When a Ga atom (neighbours O at 1.86, 1.93, 1.94 and 2.10 Å; H at 1.74 Å; nearest metal Zn at 3.14 Å; 1.74 Å from the defect) at interstitial H (charge -1; as H on metal; nearest metals Ga at 1.7 Å, Zn at 1.8 Å, Zn at 2.1 Å, Zn at 3.3 Å and Ga at 3.7 Å) in underdense amorphous InGaZnO4 of density 5.53 g/cm³ is calculated with r2SCAN (remark: such values missed their lab check; a learned potential made the glass; usually not the lowest form at this charge; includes a lasting rearrangement of the glass), the ⁷¹Ga quadrupolar coupling constant C_Q is -7.6 MHz and the quadrupolar asymmetry parameter ηQ is 0.45.